DFT (r2SCAN) gives LaRhCu4 (space group Cmmm) a mean Bader basin volume (La) of 20.4 Å³, a mean Bader basin volume (Rh) of 19.7 Å³ and a mean Bader basin volume (Cu) of 13.4 Å³.
r2SCAN+rVV10 predicts that BaPtSb2 (space group Cmcm) has a resistivity times mean free path along worst axis of 59.3 ×10⁻¹⁶ Ω m².
DFT (r2SCAN) predicts that Ca3NiPd2Pt6 (space group R-3m) has an energy of formation of -0.76 eV per atom.
DFT (r2SCAN) gives Ir6GaAl5 (space group Cmmm) a nearest neighbours (Ir–Al) of 2.59 Å and a nearest neighbours (Ir–Ga) of 2.60 Å.
DFT (r2SCAN) gives the 119Sn Mössbauer spectrum of Ba2Al7Sn (space group P-4m2) an isomer shift against CaSnO3 or SnO2 (Sn) of 2.10 mm/s, a quadrupole splitting (Sn) of 1.19 mm/s, a field gradient Vzz (Sn) of -14.3 ×10²¹ V/m² and a field gradient's asymmetry (Sn) of 0.00.
DFT (r2SCAN) gives Ti2Ni3Ir3 (space group Pmmm) a net spin moment (with spin-orbit coupling) of 0.85 μB per formula unit.
DFT (r2SCAN) predicts that NiAu6Zn5 (space group Immm) has a mean Bader charge (Ni) of 0.28 e, a mean Bader charge (Au) of -0.58 e and a mean Bader charge (Zn) of 0.64 e.
DFT (r2SCAN) gives Pd2Cu3Zn4 (space group C2/m) a nearest neighbours (Cu–Zn) of 2.55 Å and a nearest neighbours (Pd–Zn) of 2.59 Å.
DFT (r2SCAN) predicts that the 119Sn Mössbauer spectrum of SrMg2Sn (space group P4/nmm) has an isomer shift against CaSnO3 or SnO2 (Sn) of 1.81 mm/s, a quadrupole splitting (Sn) of -0.85 mm/s, a field gradient Vzz (Sn) of 10.2 ×10²¹ V/m² and a field gradient's asymmetry (Sn) of 0.00.
DFT (r2SCAN) predicts that TiNbAs (space group Pnma) has a mean Bader basin volume (Ti) of 11.7 Å³, a mean Bader basin volume (Nb) of 16.9 Å³ and a mean Bader basin volume (As) of 21.4 Å³.
r2SCAN+rVV10 gives Tl2MnSiS4 (space group C2/c) an electron density of states mass of 3.0 m_e, an effective density of conduction states at 300 K of 1.3e+20 per cm³, a distance to the next conduction band of its spin of 0.00 eV, a hole mass of 4.0 m_e, a hole density of states mass of 6.0 m_e and an effective density of valence states at 300 K of 3.7e+20 per cm³.
DFT (r2SCAN) gives V2WPt8 (space group C2/m) a states at the Fermi level of 0.68 per eV per atom.
DFT (r2SCAN) predicts that Sc2Ru3Sn (space group P-3m1) has a reflectance (450 nm) of 43 %, a reflectance (550 nm) of 47 %, a reflectance (633 nm) of 44 % and a reflectance (650 nm) of 42 %.
DFT (r2SCAN) gives LaCu2AlSn (space group P4/nmm) a resistivity times mean free path along worst axis of 21.0 ×10⁻¹⁶ Ω m².
DFT (r2SCAN) predicts that BiMg2InO6 (space group R3) has a shear modulus of 78.6 GPa, a Young's modulus of 200 GPa, a Poisson ratio of 0.27, a density of 6.61 g/cm³, a hydrostatic bulk modulus of 146 GPa and a universal anisotropy index of 0.03.
DFT (r2SCAN) gives La3NiPt2Sn3 (space group P-62m) a states at Fermi level with spin-orbit coupling of 0.33 per eV per atom.
DFT (r2SCAN) gives MgIn9Bi2 (space group P4/mmm) an energy of formation of 0.02 eV per atom.
DFT (r2SCAN) predicts that La4Ag3Ga (space group P4/mmm) (remark: metallic, and in good metals electrons carry most of the heat) has a bulk over shear modulus of 2.88, a longitudinal sound speed of 3.34 km/s, a transverse sound speed of 1.63 km/s, a mean sound speed of 1.83 km/s, a Debye temperature of 180 K and a minimum lattice thermal conductivity of 0.40 W/(m K).
DFT (r2SCAN) gives Sr2Zn5Ga (space group Cmcm) a field gradient Vzz (Ga) of 4.53 ×10²¹ V/m², a field gradient's asymmetry (Ga) of 0.21, a quadrupole coupling size (Ga) of 18.7 MHz and a highest NQR line (Ga) of 9.44 MHz.
r2SCAN shifted to the HSE06 gap gives TlAg2GaS4 (space group I-4) a refractive index at long wavelengths of 2.74, an electronic permittivity of 7.50, a refractive index at 589 nm of 3.10, a birefringence at long wavelengths of 0.017, a birefringence at 589 nm of 0.107 and an onset of direct absorption at 1 per μm of 1.25 eV.
hybrid DFT (HSE06) predicts that C4H12CuN8 (space group P-1) has a sizes of the largest moments within atomic spheres (Cu) of 0.67 μB.
DFT (r2SCAN) predicts that Zr6NbAu5 (space group Cmmm) has a unscreened plasma energy of free electrons of 3.60 eV, a least unscreened plasma energy over polarisations of 3.30 eV, a lowest plasmon of 13.54 eV, a plasmonic quality −ε1/ε2 at 633 nm of 0.35, a sunlight absorbed by an opaque piece of 38 % and a daylight through a 10 nm film of 30 %.
DFT (r2SCAN) gives Sc3Zn2Sn (space group Cmmm) a nearest neighbours (Sc–Zn) of 2.82 Å and a nearest neighbours (Sc–Sn) of 2.95 Å.
hybrid DFT (HSE06) predicts that FrInTe (space group Cmcm) has a theoretical band gap of 0.00 eV.
r2SCAN with spin–orbit coupling predicts that K2ICl (space group R-3m) has a valence spin splitting of 0.00 meV, a valence spin splitting coefficient α of 0.00 eV Å, a conduction spin splitting of 0.00 meV and a conduction spin splitting coefficient α of 0.00 eV Å.
DFT (r2SCAN) predicts that Rb3TiF8 (space group Cmcm) has an other spins edge below the valence band top of 0.41 eV and an other spins edge above the conduction band bottom of 2.50 eV.
DFT (r2SCAN) gives La2PtGe3 (space group Fmmm) a mean Bader charge (La) of 1.57 e, a mean Bader charge (Pt) of -1.36 e and a mean Bader charge (Ge) of -0.59 e.
r2SCAN+rVV10 predicts that ZrSeS (space group P3m1) has a distance to the next valence band of 0.00 eV.
DFT (r2SCAN) predicts that L11 PdAg has a nearest neighbours (Ag–Ag) of 2.82 Å and a nearest neighbours (Pd–Pd) of 2.82 Å.
r2SCAN+rVV10 shifted to the HSE06 gap predicts that Ag2WS4 (space group P-42m) has a refractive index at long wavelengths of 2.46, an electronic permittivity of 6.03, a refractive index at 589 nm of 2.74, a birefringence at long wavelengths of 0.074, a birefringence at 589 nm of 0.032 and an onset of direct absorption at 1 per μm of 2.27 eV.
DFT (r2SCAN) gives ordered Mg0.5Cd0.5S (space group P-4m2) a volume of 24.0 Å³ per atom.
r2SCAN+U shifted to the HSE06 gap gives ZnCrF5 (space group C2/c) a refractive index at long wavelengths of 1.54, an electronic permittivity of 2.38, a refractive index at 589 nm of 1.55, a birefringence at long wavelengths of 0.039, a birefringence at 589 nm of 0.041 and a Abbe number of 59.